Simulation summary

In₂Ca₄N (I4₁/amd) / RPBE (remark: −0.55 eV on another face) / DFT-RPBE adsorption energy E_ads of N: -0.30 eV
RhNb₇ (R3̄m) / RPBE / DFT-RPBE adsorption energy E_ads of N: -2.10 eV
ThGeTe (I4/mmm), (001) surface / RPBE / DFT-RPBE adsorption energy E_ads of N: 1.20 eV
Sc₁₆O₁₅(101̄4) surface (R3̄m) / RPBE / DFT-RPBE adsorption energy E_ads of N: -3.45 eV
BaCuGa (P213) / RPBE / DFT-RPBE adsorption energy E_ads of N: -0.06 eV
CoLaGe₂(131) surface (Cmcm) / RPBE / DFT-RPBE adsorption energy E_ads of N: -0.23 eV
Ga₈NiSc₂(113) surface (P4/mmm) / RPBE / DFT-RPBE adsorption energy E_ads of N: -0.02 eV
Sc₂SbS(101̄4) surface (R3̄m) / RPBE / DFT-RPBE adsorption energy E_ads of N: 0.27 eV
MoSb₂Se(001) surface (P2₁/c) / RPBE / DFT-RPBE adsorption energy E_ads of N: 1.61 eV
Sc₃SiSe₂ (Immm) / RPBE / DFT-RPBE adsorption energy E_ads of N: -0.53 eV